Within r2SCAN, Y2RuGa [No. 123] is found to have a nearest-neighbour Y–Ga distance of 3.01 angstrom and a nearest-neighbour Y–Ru distance of 3.01 angstrom.

TbB2C2 [P4/mbm] was studied in r2SCAN, where its nearest-neighbour B–C distance equals 1.52 angstrom and its nearest-neighbour Tb–C distance equals 2.69 angstrom.

Within r²SCAN+rVV10, Li2Ba2AsP [No. 187] is found to have a nearest-neighbour Li–As distance of 2.63 angstrom, a nearest-neighbour Li–P distance of 2.63 angstrom and a nearest-neighbour Ba–P distance of 3.40 angstrom.

Within r2SCAN, Ag8ZnGa6 [R-3] is found to have a closest Ga–Ga contact distance of 2.59 angstrom, a nearest-neighbour Ag–Ga distance of 2.61 angstrom and a nearest-neighbour Ag–Zn distance of 2.77 angstrom.

Na2Ce2Cl7 [No. 44] was studied in r²SCAN+U, where its nearest-neighbour Na–Cl distance equals 2.79 angstrom and its nearest-neighbour Ce–Cl distance equals 2.85 angstrom.

Ti2RuPd [No. 123] was studied in r2SCAN, where its nearest-neighbour Ti–Pd distance equals 2.69 angstrom and its nearest-neighbour Ti–Ru distance equals 2.69 angstrom.

NiPd3 [No. 123] was studied in r2SCAN, where its nearest-neighbour Ni–Pd distance equals 2.57 angstrom and its closest Pd–Pd contact distance equals 2.75 angstrom.

Within r²SCAN+rVV10, TlCuPtCl6 [No. 149] is found to have a nearest-neighbour Pt–Cl distance of 2.34 angstrom, a nearest-neighbour Cu–Cl distance of 2.49 angstrom and a nearest-neighbour Tl–Cl distance of 3.11 angstrom.

LiEuF4 [No. 88] was studied in r2SCAN, where its nearest-neighbour Li–F distance equals 1.90 angstrom and its nearest-neighbour Eu–F distance equals 2.30 angstrom.

Within r²SCAN+rVV10, K5TlCl6 [No. 12] is found to have a nearest-neighbour K–Cl distance of 3.08 angstrom and a nearest-neighbour Tl–Cl distance of 3.18 angstrom.

Within r2SCAN, HfFe4Zn8 [No. 139] is found to have a nearest-neighbour Fe–Zn distance of 2.49 angstrom and a nearest-neighbour Hf–Zn distance of 2.89 angstrom.

Within r2SCAN, ruthenium(VI) oxide [No. 182] is found to have a nearest-neighbour Ru–O distance of 1.88 angstrom.